Computed values

formula & space group & case & theory & remark & result \\
\hline
monoclinic BSc6Se5 & No. 12 & S at the Se position (site 3 of 3), 1 in every 15 substituted & r2SCAN+rVV10 & - & density of states N(E) averaged over approximately EF ± 0.4 eV 0.419 states/eV per atom \\
orthorhombic AlAuGaMnRh2Ti2 & No. 24 & - & HSE06 hybrid DFT & - & density of states N(E) averaged over approximately EF ± 0.4 eV 0.266 states/eV per atom; enthalpy of mixing ΔH_mix from the P-4m2 end members Ti2MnRh2AuGa2 and Ti2MnRh2AuAl2 -0.728 meV/atom \\
trigonal MgPdZr & No. 157 & Nb at the Zr position, 1 in every 9 substituted & r2SCAN meta-GGA & - & density of states N(E) averaged over approximately EF ± 0.4 eV 0.770 states/eV per atom \\
hexagonal In2Se & No. 194 & - & AM05 & - & density of states N(E) averaged over approximately EF ± 0.4 eV 0.303 states/eV per atom \\
hexagonal AgC2Nb4Sn & No. 187 & neutral antisite Ag on the Sn sublattice, cell size N_atoms = 32 & DFT (PBEsol) & - & density of states N(E) averaged over approximately EF ± 0.4 eV 0.497 states/eV per atom \\
monoclinic AlO4Os & No. 14 & - & DFT (PBEsol) & - & density of states N(E) averaged over approximately EF ± 0.4 eV 0.530 states/eV per atom; near-EF spin polarization -17.49 %; maximum site-projected spin moment 0.461 Bohr magnetons \\
NbWTi2O8 & Cmm2 & - & r2SCAN meta-GGA & - & density of states N(E) averaged over approximately EF ± 0.4 eV 0.400 states/eV per atom \\
rhombohedral Ag4Se8Sn3 & No. 166 & neutral Sn-site vacancy, cell size N_atoms = 30 & r2SCAN meta-GGA & - & density of states N(E) averaged over approximately EF ± 0.4 eV 0.334 states/eV per atom \\
tetragonal CLaMo2Si2 & No. 123 & Al at the Si position, 1 in every 8 substituted & r2SCAN+SOC & - & density of states N(E) averaged over approximately EF ± 0.4 eV 0.470 states/eV per atom \\
tetragonal Al4Au8Ba3Sn4Sr & No. 107 & - & r2SCAN meta-GGA & doubtful & density of states N(E) averaged over approximately EF ± 0.4 eV 0.425 states/eV per atom \\
trigonal Au2BiCu2Sn3 & No. 156 & neutral antisite Cu on the Au sublattice (next to 3 Bi, 2 Cu and 3 Sn), cell size N_atoms = 32 & HSE06 hybrid DFT & - & density of states N(E) averaged over approximately EF ± 0.4 eV 0.367 states/eV per atom \\
tetragonal As2BaIrNi & No. 119 & neutral Ba-site vacancy, cell size N_atoms = 25 & r2SCAN+rVV10 & - & density of states N(E) averaged over approximately EF ± 0.4 eV 0.737 states/eV per atom \\
Ti2VSi6 & C222 & neutral V-on-Si antisite (next to 5 Si, 2 Ti and 3 V), 36-atom cell & HSE06 hybrid DFT & - & density of states N(E) averaged over approximately EF ± 0.4 eV 0.299 states/eV per atom \\
Fe6NiPtB8 & C2 & - & DFT-LDA & - & density of states N(E) averaged over approximately EF ± 0.4 eV 0.651 states/eV per atom; near-EF spin polarization -53.52 %; maximum site-projected spin moment 1.270 Bohr magnetons \\
monoclinic C7Ta4Zr3 & No. 8 & - & DFT-LDA & - & density of states N(E) averaged over approximately EF ± 0.4 eV 0.279 states/eV per atom \\
LaYAgCu & P4mm & Zn substituting for Cu, 1 in 8 & r2SCAN meta-GGA & - & density of states N(E) averaged over approximately EF ± 0.4 eV 0.826 states/eV per atom \\